First-principles data

According to r²SCAN, CsInI2 in C2/c, #15 has an average I-site bond length (5 nearest neighbors) of 3.653 Å.